DFT results

According to r2SCAN, HfTiCN (R3m, #160) (at a pressure of 7.5 GPa) has a minimum optical phonon frequency ω_min at the Γ point (imaginary modes negative) of 186.8 cm-1.